Calculations on H-for-O substitution in a monoclinic HfO2(010) stack with TiN(001) electrodes on both sides and 7.5 extra O per nm² (site coordinated to 1 Hf and 1 Ti, 2.0 Å from the electrode's surface plane at interface 1, 9.4×10¹³ cm⁻²) with r2SCAN (remark: one site in one model; the defect moves or rebonds away from this site) yield an electron transfer to the electrode from the defect (QTAIM/Bader), number of electrons of 1.56, a shortest bond length of the H atom, to O of 1.01 angstrom and a Bader charge of the H atom of 0.64 e.
With r2SCAN, we obtain for D019 Rh3Mo [No. 194] (remark: not checked against measurements) a λe-ph of 0.463, an a-axis transport EPC constant of 0.434, a λtr along the c axis of 0.457 and an ωln (log-averaged phonon frequency) of 21.1 meV.
With r2SCAN, we obtain for substitutional Ru on the Rh site at the Σ3 (112)[1-10] symmetric tilt grain boundary of CsCl-type RhAl (solute at its minimum-energy site, area per solute 0.87 nm²) a nearest Al neighbour distance from the Ru solute of 2.55 angstrom, a nearest Rh neighbour distance from the Ru solute of 2.97 angstrom, a q_Bader of the Ru solute of -2.37 e and a volume of the Voronoi polyhedron around the Ru solute of 13.1 Å3.
Calculations on the formation of [Ce(C2H4NO2)(OH)(H2O)5]⁺(aq) from [Ce(C2H4NO2)(H2O)7]²⁺(aq) with release of H⁺ and H2O into solution (ligand, in any protonation state: glycinate) with LC-ωPBE-D3(BJ)/SMD//B3LYP-D4 with no outer waters and a literature proton hydration energy (remark: the same calculation in ωB97M-V/SMD missed its lab check; the method's mean absolute error on like measurements is 4.1 log units) yield a pK_a at 25 °C of 8.1.